Simulation summary

compound & symmetry & functional & result \\
\hline
CoRuS$_{4}$ & P2$_{1}$/c & r2SCAN & minimum S–S interatomic distance 2.10 Å; NN Co–S separation 2.31 Å; NN Ru–S separation 2.35 Å \\
Y3Sn2 & P4/mbm & r2SCAN & minimum Sn–Sn interatomic distance 3.01 Å; NN Y–Sn separation 3.14 Å \\
Cs2LiCr3F12 & R-3m & r2SCAN+U & NN Cr–F separation 1.87 Å; NN Li–F separation 2.04 Å; NN Cs–F separation 3.07 Å \\
Y$_{2}$Pd$_{3}$AgGe$_{4}$ & P$\bar{4}$m2 & r2SCAN & NN Pd–Ge separation 2.41 Å; NN Ag–Ge separation 2.58 Å; NN Y–Ge separation 3.19 Å \\
Zr$_{2}$CoSn$_{2}$ & C2/m & r2SCAN & NN Co–Sn separation 2.52 Å; NN Zr–Co separation 2.75 Å \\
CaEu$_{2}$UO$_{6}$ & P2$_{1}$/c & r2SCAN & NN U–O separation 2.12 Å; NN Ca–O separation 2.31 Å; NN Eu–O separation 2.37 Å \\
SrP7 & P21/c & r2SCAN & minimum P–P interatomic distance 2.18 Å; NN Sr–P separation 3.14 Å \\
yttrium ruthenium fluoride (Y2RuF2) & I4/mmm & r2SCAN & NN Y–F separation 2.38 Å; NN Y–Ru separation 3.00 Å \\